Relaxed structures from a DFT study of interstitial H near the interface of HfO2/SiO2 on Si(110)

They can include metastable forms and reference structures, such as a clean host or a free molecule. Learned potentials proposed many of the starting structures, and made any amorphous part.

A periodic cell (H5Hf34O130Si122, net moment 1 μB), relaxed in r2SCAN:
291
Lattice="10.8885 0 0 0 11.549 0 -0.6497 0.8591 35.8661" pbc="T T T"
Si 2.381 5.833 0.146
Si 7.996 5.967 0.229
Si 6.68 7.938 0.218
Si 2.525 9.841 0.237
Si 6.733 3.929 0.306
Si 1.161 7.888 0.307
Si 7.876 9.997 0.296
Si 2.557 2.104 0.42
Si 1.201 0.197 0.533
Si 6.467 0.336 0.48
Si 8.068 2.012 0.479
Si 1.082 3.913 0.471
Si 3.902 5.93 2.05
Si 5.28 7.873 2.147
Si 5.327 4.034 2.234
Si 9.307 5.943 2.23
Si 3.861 9.765 2.203
Si 9.301 9.815 2.229
Si 3.904 2.145 2.329
Si 10.696 7.879 2.26
Si 10.735 0.134 2.421
Si 5.152 0.171 2.358
Si 9.406 2.062 2.376
Si 10.666 4.018 2.375
Si 2.563 5.948 4.076
Si 6.59 7.855 4.125
Si 6.612 0.146 4.197
Si 2.515 2.119 4.223
Si 7.955 2.08 4.218
Si 1.177 4.049 4.233
Si 6.63 4.032 4.192
Si 7.978 5.956 4.17
Si 1.159 7.85 4.184
Si 2.537 9.754 4.171
Si 7.967 9.77 4.171
Si 1.218 0.147 4.273
Si 5.25 0.154 6.102
Si 10.692 0.152 6.128
Si 3.906 2.093 6.116
Si 9.335 2.087 6.137
Si 5.258 4.02 6.105
Si 10.69 4.024 6.135
Si 3.889 5.939 6.056
Si 9.325 5.945 6.102
Si 10.707 7.848 6.122
Si 5.253 7.851 6.062
Si 3.903 9.77 6.097
Si 9.332 9.768 6.108
Si 2.543 2.086 8.034
Si 1.182 4.008 8.034
Si 6.61 4.007 8.037
Si 2.551 5.921 8.022
Si 7.959 5.942 8.016
Si 6.582 7.848 7.998
Si 1.191 7.854 8.038
Si 2.542 9.773 8.031
Si 7.951 9.764 8.03
Si 1.191 11.698 8.002
Si 6.603 11.703 8.017
Si 7.969 2.082 8.07
Si 10.664 11.682 9.848
Si 10.699 4.027 9.938
Si 9.376 5.953 9.889
Si 5.214 7.845 9.92
Si 5.228 11.687 9.918
Si 3.877 2.082 9.983
Si 9.373 2.08 9.98
Si 5.286 3.981 9.989
Si 3.894 5.888 9.987
Si -0.169 7.871 9.956
Si 3.864 9.772 9.993
Si 9.318 9.766 9.954
Si 1.097 11.676 11.73
Si 2.369 2.098 11.82
Si 6.828 3.99 11.805
Si 8.056 5.975 11.798
Si 6.646 7.836 11.77
Si 6.633 11.72 11.777
Si 8.065 2.007 11.947
Si 1.035 4 11.932
Si 2.517 5.897 11.933
Si 1.209 7.823 11.877
Si 7.993 9.774 11.918
Si 2.499 9.793 11.954
Si 5.334 4.064 13.528
Si 5.151 0.393 13.552
Si 3.813 2.285 13.598
Si 10.29 3.82 13.621
Si 5.342 7.96 13.696
Si 4.082 9.895 13.733
Si -0.151 11.635 13.683
Si 4.003 5.95 13.779
Si 9.297 5.904 13.777
Si -0.095 7.722 13.809
Si 9.457 9.622 13.825
Si 9.169 1.785 14.049
O 1.192 11.817 14.679
H 5.915 0.64 14.778
H 8.345 5.998 14.919
O 6.322 8.302 14.977
O 3.288 2.683 15.153
O 5.588 3.959 15.211
O 0.801 7.78 15.232
O 3.359 5.368 15.251
O 8.723 9.305 15.277
O 8.238 1.451 15.395
O 3.866 9.752 15.373
H 1.479 4.985 15.642
Si 4.066 3.967 15.848
O 0.641 4.532 15.851
Si 7.248 9.208 15.942
O 6.83 10.773 16.133
Si 1.213 11.534 16.259
O 0.394 10.145 16.436
Si 7.606 0.573 16.633
Si 0.919 8.623 16.603
Si 3.443 9.938 16.898
O 2.663 11.361 16.942
O 0.483 1.167 17.024
O 2.435 8.686 17.173
Si 0.054 4.654 17.345
O 3.994 3.939 17.443
O 9.552 5.486 17.433
O 7.19 8.477 17.368
O 6.535 1.431 17.528
O 8.782 11.654 17.65
O 0.014 8.014 17.77
O 10.532 3.263 18.037
O 4.527 9.958 18.102
O 1.212 5.371 18.214
Si 0.511 1.965 18.406
O 7.13 5.903 18.663
Si 8.72 5.802 18.762
O 1.969 2.324 19.031
Si 6.524 1.837 19.109
O 9.03 7.375 19.246
Hf 6.888 7.958 19.214
O 7.342 3.189 19.345
Si 10.525 8.056 19.318
Hf 3.666 3.764 19.384
Hf 9.13 11.184 19.516
O -0.112 1.077 19.65
O 5.013 2.112 19.744
O 4.81 7.948 19.68
Si 4.245 9.52 19.661
Si 1.333 5.658 19.813
O 7.729 9.66 19.894
O 7.261 0.649 19.983
O 2.92 5.688 20.037
O 10.401 9.513 20.007
O 9.057 5.006 20.134
O 0.632 7.089 20.148
O 2.744 9.817 20.135
O 5.073 4.797 20.489
O 0.645 4.437 20.601
Hf 7.041 4.574 20.738
O 5.237 10.18 20.752
O 6.72 6.74 21.033
Hf 1.622 1.505 21.09
O 3.016 3.005 21.157
Hf 4.491 6.657 21.424
Hf 6.921 10.802 21.624
O 9.041 11.339 21.558
O 3.194 12.069 21.785
Hf 4.609 2.141 21.998
Hf 10.113 4.718 22.004
O 3.114 8.003 22.048
O 0.738 11.247 22.004
O 6.414 3.087 22.069
O 9.56 7.482 22.138
Hf 2.508 10.035 22.148
Hf 10.005 9.475 22.262
O 8.083 5.061 22.563
O 7.805 9.248 22.612
O 5.669 12.046 22.646
O 9.467 2.924 22.735
O 1.033 2.204 22.848
O 3.428 5.614 22.841
Hf 7.737 7.161 22.842
O 0.967 8.832 22.971
O 0.539 5.604 23.069
O 5.627 7.442 23.128
Hf 10.149 0.922 23.251
Hf 1.809 7.038 23.498
O 3.776 2.913 23.741
Hf 7.588 2.951 23.776
O 3.802 10.062 23.766
O 8.242 1.015 23.907
O 9.806 10.534 23.917
O 5.998 4.706 24.465
Hf 4.031 4.851 24.562
Hf 4.896 8.533 24.637
O 6.302 10.167 24.644
Hf 4.98 11.716 24.598
O 6.062 1.91 24.816
Hf 1.917 2.324 24.764
O 8.349 6.756 24.776
O 3.347 7.179 24.874
O 0.196 1.183 25.029
O 3.136 0.797 25.276
O 2.091 4.304 25.291
O 0.703 6.861 25.399
Hf 8.284 10.577 25.426
O 7.975 3.551 25.674
Hf 7.162 5.479 26.038
O 5.88 7.116 26.016
O 9.719 9.25 26.016
Hf 9.806 7.372 26.146
O 8.877 12.071 26.503
O 4.524 9.276 26.619
O 3.901 5.445 26.663
O 5.277 11.839 26.657
Hf 6.461 2.371 26.761
Hf 1.755 5.705 26.826
O 1.606 2.077 26.904
O 7.381 9.864 27.09
Hf -0.1 12.098 27.066
O 4.407 2.598 27.187
Hf 3.264 0.824 27.432
O 6.243 4.302 27.424
O 8.583 6.172 27.355
O 1.747 10.87 27.391
Hf 4.467 7.374 27.471
O 0.146 4.694 27.579
O 2.455 7.575 27.628
Hf 5.741 10.238 27.947
O -0.12 7.441 28.01
Hf 1.127 9.068 28.271
Hf 4.403 4.207 28.426
O 6.805 1.662 28.543
O -0.424 1.778 28.507
O 2.462 4.587 28.495
O -0.507 10.473 28.465
Hf 1.045 3.069 28.716
Hf 9.775 5.694 28.995
O 4.906 6.087 29.037
O 5.362 8.53 28.958
O 4.303 11.468 29.037
O 2.642 1.862 29.282
O 8.252 4.65 29.749
O 8.031 11.314 29.665
Si 9.494 10.644 29.821
Si 7.307 1.18 29.988
O 0.188 4.354 30.143
O 1.737 9.001 30.081
O 4.71 3.314 30.299
O 9.173 9.168 30.292
Hf 4.109 1.167 30.618
O 8.344 2.215 30.638
Hf 5.352 7.23 30.65
O 9.757 6.756 30.666
O 6.034 0.93 30.946
O -0.47 11.461 30.861
Si 8.17 3.763 31.09
O 7.223 7.523 31.05
Si 8.779 7.911 31.201
O 3.989 8.418 31.386
Si 2.393 8.494 31.49
O 0.417 2.307 31.627
Si 0.05 3.894 31.71
Si 5.191 4.054 31.71
O 4.815 5.599 31.719
O 6.787 3.916 31.905
O 1.802 7.032 31.867
Si -0.229 0.885 32.112
O 9.392 4.091 32.13
O 3.282 11.762 32.12
O 1.112 4.652 32.659
O 8.994 8.372 32.737
O 1.972 9.496 32.676
O 4.404 3.07 32.769
O 9.264 1.09 32.898
Si 1.29 6.201 33.145
Si 2.267 11.016 33.136
O 0.849 11.782 33.107
O -0.179 6.642 33.625
Si 9.572 7.684 34.058
Si 4.327 3.019 34.402
O 2.275 6.416 34.437
Si 8.93 1.123 34.469
O 2.744 10.932 34.695
O 8.41 6.868 34.835
O 8.104 2.463 34.876
O 2.781 3.022 34.873
O 5.083 4.372 34.906
H 5.121 8.771 34.898
O 8.149 11.297 34.853
O 5.011 1.65 34.952
O 10.233 8.829 34.992
O -0.549 1.23 35.212
H -0.5 4.602 35.187

A periodic cell (H5Hf34O130Si122, charge -1), relaxed in r2SCAN:
291
Lattice="10.8885 0 0 0 11.549 0 -0.6497 0.8591 35.8661" pbc="T T T"
Si 2.417 5.846 0.137
Si 8.025 5.981 0.238
Si 6.72 7.959 0.221
Si 2.552 9.854 0.237
Si 6.763 3.943 0.308
Si 1.192 7.899 0.301
Si 7.918 10.016 0.306
Si 2.595 2.118 0.434
Si 1.234 0.215 0.533
Si 6.507 0.351 0.487
Si 8.103 2.031 0.481
Si 1.12 3.926 0.464
Si 3.942 5.953 2.044
Si 5.32 7.897 2.148
Si 5.367 4.056 2.237
Si 9.342 5.964 2.231
Si 3.898 9.787 2.2
Si 9.342 9.834 2.235
Si 3.947 2.164 2.335
Si 10.735 7.897 2.258
Si 5.195 0.189 2.365
Si 10.773 0.155 2.422
Si 9.444 2.083 2.373
Si 10.703 4.04 2.362
Si 2.609 5.974 4.073
Si 6.634 7.881 4.127
Si 6.659 0.169 4.204
Si 2.56 2.145 4.226
Si 8.002 2.104 4.219
Si 1.222 4.076 4.211
Si 6.676 4.058 4.193
Si 8.024 5.983 4.175
Si 1.204 7.875 4.181
Si 2.579 9.78 4.172
Si 8.014 9.793 4.179
Si 1.262 0.173 4.272
Si 5.298 0.18 6.109
Si 10.747 0.18 6.136
Si 3.956 2.119 6.116
Si 9.389 2.116 6.134
Si 5.305 4.05 6.104
Si 10.745 4.056 6.111
Si 3.935 5.969 6.056
Si 9.379 5.977 6.103
Si 5.298 7.882 6.064
Si 10.765 7.88 6.127
Si 3.949 9.799 6.099
Si 9.383 9.797 6.114
Si 2.606 2.116 8.038
Si 1.243 4.036 7.996
Si 6.661 4.043 8.033
Si 2.608 5.952 8.03
Si 8.006 5.981 8.01
Si 1.253 7.89 8.044
Si 6.63 7.882 7.999
Si 8.003 9.796 8.036
Si 1.254 11.728 8.012
Si 6.655 11.736 8.024
Si 8.017 2.113 8.06
Si 2.616 9.807 8.053
Si -0.14 4.048 9.865
Si 9.433 5.978 9.869
Si 5.291 7.864 9.943
Si -0.167 11.719 9.852
Si 3.929 2.125 9.998
Si 9.42 2.113 9.957
Si 5.343 4.022 9.987
Si 3.939 5.923 10.012
Si -0.112 7.901 9.956
Si 3.963 9.817 10.017
Si 9.378 9.803 9.956
Si 5.314 11.751 9.951
Si 1.159 11.73 11.737
Si 2.366 2.197 11.789
Si 6.896 4.016 11.796
Si 8.171 5.969 11.822
Si 6.751 7.848 11.785
Si 6.718 11.79 11.832
Si 0.946 4.042 11.91
Si 2.53 5.883 11.939
Si 1.289 7.861 11.86
Si 2.557 9.842 11.945
Si 8.051 9.82 11.921
Si 8.181 2.072 11.973
Si 5.4 4.091 13.517
Si 5.171 0.459 13.568
Si 3.825 2.358 13.563
Si 5.394 8.003 13.672
Si 4.124 9.938 13.738
Si -0.112 11.721 13.682
Si 9.454 5.929 13.787
Si 4.07 5.986 13.774
Si -0.042 7.807 13.766
Si 9.511 9.697 13.819
Si 9.344 1.982 14.091
Si -0.114 4.029 14.208
H 1.317 4.505 14.31
O 1.237 11.83 14.696
H 5.888 0.745 14.819
H 8.461 6.149 14.884
O 6.357 8.352 14.968
O 3.318 2.763 15.122
O 5.66 3.933 15.191
O 0.845 7.888 15.193
O 3.555 5.475 15.297
O 8.769 9.338 15.27
O 8.34 1.508 15.392
O 3.87 9.764 15.377
Si 4.133 4.017 15.832
O -0.117 3.873 15.907
Si 7.286 9.264 15.918
O 6.887 10.836 16.096
Si 1.224 11.573 16.275
O 0.388 10.2 16.494
Si 7.672 0.634 16.6
Si 0.902 8.664 16.595
Si 3.433 9.952 16.897
O 0.493 1.222 17.025
O 2.675 11.386 16.963
O 2.408 8.72 17.201
O 4.059 3.908 17.432
Si 10.556 4.368 17.369
O 7.173 8.55 17.361
O 6.588 1.466 17.52
O 9.267 5.343 17.455
O -0.048 8.008 17.706
O 8.809 11.67 17.657
O 0.91 5.165 18.07
O 4.513 9.952 18.116
O 10.263 3.094 18.333
Si 0.438 1.904 18.462
O 6.967 5.944 18.706
Si 8.555 5.803 18.787
O 1.899 2.339 19.044
Si 6.521 1.837 19.103
O 8.933 7.378 19.183
Hf 6.798 7.997 19.176
Hf 3.618 3.72 19.334
Si 10.458 8.001 19.254
O 7.275 3.221 19.377
Hf 9.12 11.136 19.501
Si 1.18 5.51 19.643
O -0.053 0.907 19.681
O 5 2.067 19.749
O 4.718 7.925 19.678
Si 4.191 9.511 19.663
O 2.775 5.558 19.822
O 7.702 9.651 19.905
O 7.267 0.65 19.979
O 0.529 6.962 20.03
O 10.367 9.437 20.002
O 2.703 9.836 20.149
O 8.933 5.06 20.176
O 4.969 4.8 20.535
O 0.535 4.367 20.585
O 5.22 10.139 20.743
Hf 6.942 4.58 20.777
Hf 1.599 1.476 21.097
O 6.652 6.76 21.055
O 2.983 2.966 21.151
Hf 4.46 6.665 21.431
Hf 6.902 10.792 21.602
O 9.025 11.309 21.552
O 3.163 12.039 21.812
Hf 4.573 2.114 21.974
Hf 10.047 4.719 21.989
O 3.051 7.983 22.035
O 0.707 11.209 22.041
O 6.364 3.071 22.089
O 9.511 7.443 22.135
Hf 2.456 10.012 22.161
Hf 9.965 9.44 22.251
O 8.008 5.043 22.599
O 7.765 9.235 22.616
O 5.643 12.02 22.639
O 9.426 2.91 22.73
O 3.369 5.597 22.817
Hf 7.687 7.153 22.842
O 0.995 2.172 22.851
O 0.912 8.792 22.973
O 0.486 5.573 23.069
O 5.56 7.419 23.14
Hf 10.113 0.894 23.242
Hf 1.759 7 23.482
O 3.739 2.898 23.735
Hf 7.559 2.938 23.772
O 3.756 10.039 23.778
O 8.209 0.994 23.906
O 9.763 10.506 23.912
O 5.951 4.696 24.48
Hf 3.986 4.836 24.54
Hf 4.843 8.517 24.648
Hf 4.948 11.701 24.584
O 6.257 10.144 24.655
O 6.033 1.892 24.819
Hf 1.884 2.305 24.751
O 8.303 6.761 24.786
O 3.297 7.147 24.869
O 0.164 1.158 25.027
O 3.106 0.783 25.27
O 2.056 4.287 25.284
O 0.659 6.839 25.399
Hf 8.251 10.565 25.417
O 7.941 3.541 25.673
Hf 7.125 5.469 26.036
O 5.842 7.106 26.026
O 9.691 9.247 26.025
Hf 9.768 7.367 26.146
O 8.846 12.055 26.5
O 4.475 9.254 26.629
O 5.238 11.818 26.65
O 3.873 5.426 26.66
Hf 6.434 2.359 26.757
Hf 1.728 5.689 26.812
O 1.578 2.063 26.899
O 7.35 9.853 27.089
Hf -0.13 12.084 27.057
O 4.385 2.58 27.192
Hf 3.236 0.81 27.422
O 6.218 4.289 27.432
O 8.553 6.159 27.357
O 1.722 10.854 27.383
Hf 4.435 7.352 27.479
O 0.119 4.683 27.574
O 2.421 7.555 27.626
Hf 5.705 10.222 27.936
O -0.157 7.439 28.015
Hf 1.103 9.057 28.266
Hf 4.373 4.194 28.422
O 6.794 1.634 28.531
O -0.452 1.769 28.498
O 2.434 4.574 28.489
O 10.364 10.466 28.465
Hf 1.02 3.055 28.71
Hf 9.756 5.689 28.99
O 4.877 6.071 29.045
O 5.342 8.513 28.955
O 4.279 11.456 29.033
O 2.621 1.855 29.277
O 8.238 4.639 29.745
O 8.023 11.298 29.68
Si 9.49 10.638 29.827
Si 7.296 1.167 29.981
O 0.175 4.353 30.134
O 1.735 9 30.072
O 4.694 3.309 30.301
O 9.189 9.159 30.301
Hf 4.096 1.161 30.606
O 8.332 2.204 30.629
Hf 5.345 7.224 30.649
O 9.738 6.742 30.671
O 6.021 0.925 30.936
O -0.469 11.461 30.857
O 7.214 7.535 31.05
Si 8.165 3.751 31.084
Si 8.775 7.906 31.207
O 3.987 8.417 31.383
Si 2.39 8.493 31.481
O 0.424 2.308 31.608
Si 0.048 3.893 31.701
Si 5.188 4.048 31.71
O 4.816 5.594 31.722
O 1.804 7.027 31.85
O 6.783 3.907 31.899
Si -0.221 0.888 32.105
O 9.389 4.077 32.123
O 3.283 11.752 32.108
O 1.113 4.652 32.647
O 8.993 8.37 32.742
O 1.968 9.492 32.669
O 4.412 3.068 32.775
O 9.28 1.105 32.897
Si 1.3 6.2 33.136
Si 2.272 11.011 33.13
O 0.858 11.783 33.096
O -0.168 6.645 33.611
Si 9.591 7.69 34.059
Si 4.356 3.025 34.41
O 2.293 6.423 34.418
Si 8.965 1.144 34.474
O 2.759 10.934 34.683
O 8.438 6.872 34.842
O 8.136 2.483 34.875
O 2.811 3.031 34.88
O 5.116 4.38 34.902
H 5.166 8.797 34.895
O 8.194 11.315 34.863
O 5.045 1.659 34.956
O -0.623 8.836 34.98
O -0.505 1.264 35.2
H -0.444 4.607 35.166

A periodic cell (H5Hf34O130Si122, charge -1), relaxed in r2SCAN:
291
Lattice="10.8885 0 0 0 11.549 0 -0.6497 0.8591 35.8661" pbc="T T T"
Si 2.393 5.845 0.163
Si 6.699 7.959 0.247
Si 2.536 9.856 0.243
Si 6.748 3.948 0.329
Si 8.012 5.985 0.257
Si 1.172 7.9 0.316
Si 7.895 10.021 0.32
Si 2.576 2.123 0.447
Si 1.218 0.216 0.545
Si 6.485 0.36 0.502
Si 8.09 2.034 0.5
Si 1.097 3.93 0.517
Si 3.913 5.949 2.075
Si 5.293 7.894 2.174
Si 3.874 9.787 2.218
Si 5.343 4.054 2.257
Si 9.326 5.964 2.254
Si 10.715 7.901 2.281
Si 9.317 9.836 2.252
Si 5.171 0.192 2.381
Si 10.753 0.156 2.437
Si 9.421 2.084 2.403
Si 3.919 2.166 2.356
Si 10.685 4.04 2.427
Si 2.578 5.971 4.112
Si 6.627 0.169 4.227
Si 7.973 2.103 4.249
Si 6.647 4.057 4.215
Si 7.998 5.98 4.194
Si 1.174 7.876 4.216
Si 6.603 7.876 4.154
Si 2.555 9.778 4.198
Si 7.983 9.79 4.196
Si 1.232 0.17 4.296
Si 2.532 2.142 4.254
Si 1.192 4.072 4.295
Si 5.267 0.18 6.136
Si 3.922 2.119 6.147
Si 5.274 4.048 6.128
Si 3.899 5.963 6.097
Si 9.346 5.974 6.128
Si 5.269 7.874 6.096
Si 3.919 9.794 6.132
Si 9.344 9.79 6.132
Si 10.707 0.174 6.155
Si 9.352 2.113 6.174
Si 10.709 4.052 6.212
Si 10.732 7.877 6.169
Si 7.981 5.969 8.036
Si 6.594 7.871 8.036
Si 1.211 11.721 8.029
Si 2.555 2.111 8.063
Si 7.984 2.113 8.105
Si 1.198 4.035 8.135
Si 6.622 4.039 8.061
Si 2.566 5.952 8.076
Si 1.206 7.883 8.104
Si 2.569 9.798 8.078
Si 7.966 9.788 8.055
Si 6.618 11.73 8.055
Si 9.413 5.99 9.895
Si 10.689 11.707 9.875
Si 3.879 2.117 10.009
Si 9.4 2.106 10.011
Si 5.278 4.013 9.999
Si 5.229 7.864 9.965
Si 9.352 9.783 9.96
Si 5.243 11.725 9.961
Si -0.171 4.059 10.07
Si 3.879 5.921 10.06
Si -0.121 7.897 10.053
Si 3.881 9.798 10.058
Si 2.362 2.159 11.844
Si 6.837 3.991 11.782
Si 8.074 5.953 11.769
Si 6.698 7.85 11.787
Si 1.136 11.716 11.75
Si 6.677 11.738 11.807
Si 8.042 9.795 11.915
Si 8.103 2.03 11.977
Si 2.486 5.979 12.016
Si 2.475 9.785 12
Si 1.021 4.059 12.13
Si 1.101 7.859 12.093
Si 5.365 4.1 13.514
Si 5.167 0.423 13.552
Si 3.841 2.328 13.584
Si 5.368 8 13.689
Si 4.091 9.927 13.744
Si -0.121 11.666 13.688
Si 9.222 5.93 13.786
Si 4.044 5.999 13.807
Si 9.473 9.68 13.833
Si 9.224 1.842 14.115
Si 10.414 3.953 14.135
Si -0.205 7.728 14.234
O 1.232 11.801 14.688
H 5.94 0.68 14.768
H 8.134 5.984 14.812
O 6.34 8.353 14.977
O 3.301 2.745 15.128
O 5.642 3.936 15.186
O 1.257 7.808 15.157
O 8.575 9.726 15.216
O 3.503 5.446 15.303
O 8.225 1.426 15.4
O 3.932 9.797 15.397
O 0.253 4.204 15.642
H 9.925 7.722 15.581
Si 4.118 4.003 15.83
Si 7.189 9.335 15.93
O 6.643 10.841 16.26
Si 1.264 11.476 16.258
O 0.515 10.056 16.443
Si 7.564 0.589 16.642
Si 1.125 8.549 16.588
Si 3.542 9.992 16.93
O 0.469 1.068 17.028
O 2.719 11.393 16.959
Si -0.125 4.467 17.177
O 9.413 5.356 17.344
O 7.214 8.543 17.336
O 2.594 8.717 17.273
O 4.073 3.901 17.427
O 6.56 1.51 17.549
O 0.208 7.914 17.747
O 8.739 11.618 17.65
O 10.416 3.13 18.017
O 1.062 5.195 18.02
O 4.614 10.044 18.156
Si 0.482 1.897 18.386
O 7.08 5.902 18.646
Si 8.675 5.779 18.69
O 1.946 2.296 18.99
Si 6.551 1.83 19.136
O 9.032 7.366 19.082
Hf 6.882 7.959 19.144
Si -0.33 7.976 19.237
Hf 3.669 3.726 19.331
O 7.371 3.175 19.402
Hf 9.141 11.117 19.484
Si 1.242 5.49 19.624
O 4.801 7.94 19.645
O -0.104 1.008 19.651
Si 4.262 9.523 19.668
O 5.038 2.09 19.771
O 2.83 5.566 19.848
O 7.731 9.618 19.922
O 7.272 0.614 19.986
O 10.418 9.425 19.96
O 9.027 5.044 20.096
O 0.548 6.901 20.076
O 2.756 9.828 20.123
O 0.59 4.288 20.496
O 5.043 4.817 20.472
Hf 7.019 4.593 20.727
O 5.234 10.121 20.817
O 6.721 6.757 21.013
Hf 1.617 1.5 21.056
O 3.009 2.981 21.128
Hf 4.509 6.667 21.394
O 9.063 11.295 21.53
Hf 6.933 10.783 21.626
O 3.184 12.06 21.782
Hf 10.109 4.672 21.92
Hf 4.601 2.128 21.969
O 3.101 7.983 22.006
O 0.742 11.224 21.988
O 6.388 3.104 22.072
O 9.553 7.468 22.099
Hf 2.503 10.027 22.122
Hf 10.011 9.447 22.228
O 8.087 5.047 22.534
O 5.667 12.04 22.628
O 9.449 2.89 22.69
O 7.821 9.243 22.651
O 1.021 2.187 22.822
O 3.422 5.595 22.781
Hf 7.744 7.151 22.811
O 0.964 8.801 22.934
O 0.538 5.562 22.983
O 5.612 7.422 23.101
Hf 10.152 0.893 23.212
Hf 1.797 6.999 23.43
O 3.76 2.908 23.723
Hf 7.585 2.921 23.741
O 3.783 10.042 23.756
O 8.229 0.972 23.858
O 9.833 10.515 23.897
O 5.981 4.7 24.449
Hf 4.016 4.848 24.518
Hf 4.876 8.513 24.609
O 6.277 10.15 24.619
Hf 4.963 11.7 24.565
Hf 1.906 2.317 24.73
O 6.059 1.89 24.797
O 8.339 6.733 24.753
O 3.331 7.141 24.826
O 0.183 1.179 25.003
O 3.122 0.787 25.249
O 2.08 4.297 25.261
O 0.687 6.825 25.352
Hf 8.278 10.555 25.368
O 7.962 3.533 25.643
Hf 7.15 5.462 26.008
O 5.868 7.104 25.994
O 9.697 9.222 25.986
Hf 9.797 7.346 26.113
O 8.872 12.042 26.459
O 3.893 5.432 26.641
O 4.508 9.254 26.594
O 5.253 11.823 26.629
Hf 6.449 2.359 26.735
Hf 1.749 5.695 26.789
O 1.598 2.068 26.878
O 7.367 9.862 27.048
Hf -0.113 12.086 27.031
O 4.4 2.581 27.179
O 8.575 6.155 27.333
Hf 3.25 0.81 27.401
O 6.235 4.288 27.405
O 1.734 10.853 27.365
Hf 4.462 7.358 27.451
O 0.139 4.686 27.554
O 2.447 7.565 27.598
Hf 5.731 10.225 27.908
O -0.126 7.429 27.982
Hf 1.117 9.055 28.252
Hf 4.393 4.197 28.407
O 6.809 1.638 28.511
O -0.44 1.772 28.469
O 2.453 4.573 28.466
O -0.513 10.464 28.45
Hf 1.034 3.057 28.687
O 5.363 8.518 28.932
Hf 9.769 5.685 28.97
O 4.9 6.074 29.021
O 4.289 11.452 29.011
O 2.624 1.847 29.26
O 8.25 4.633 29.723
O 8.024 11.293 29.653
Si 9.495 10.64 29.809
Si 7.301 1.164 29.962
O 0.187 4.345 30.122
O 1.727 8.982 30.066
O 4.685 3.305 30.294
O 9.199 9.164 30.298
Hf 4.096 1.153 30.587
O 8.338 2.198 30.616
O 9.748 6.744 30.646
Hf 5.355 7.226 30.627
O -0.483 11.476 30.846
O 6.023 0.923 30.914
O 7.224 7.533 31.035
Si 8.167 3.748 31.064
Si 8.785 7.904 31.195
O 3.984 8.406 31.359
Si 2.389 8.486 31.478
O 0.417 2.307 31.618
Si 0.048 3.893 31.692
Si 5.185 4.048 31.7
O 4.823 5.597 31.7
O 6.783 3.902 31.875
O 1.797 7.031 31.875
Si -0.236 0.889 32.105
O 9.387 4.083 32.104
O 3.278 11.767 32.106
O 1.105 4.652 32.647
O 8.999 8.357 32.734
O 1.983 9.497 32.66
O 4.411 3.09 32.785
O 9.267 1.103 32.905
Si 2.267 11.018 33.127
O 0.844 11.772 33.088
Si 1.286 6.195 33.153
O -0.186 6.628 33.629
Si 9.577 7.684 34.065
Si 4.343 3.043 34.421
O 2.269 6.412 34.445
Si 8.952 1.142 34.484
O 2.74 10.94 34.686
O 8.411 6.884 34.848
O 8.129 2.482 34.897
O 2.798 3.05 34.896
O 5.105 4.395 34.919
H 5.144 8.789 34.923
O 8.172 11.318 34.876
O 5.029 1.675 34.97
O 10.252 8.83 34.988
O -0.516 1.251 35.205
H -0.496 4.619 35.241
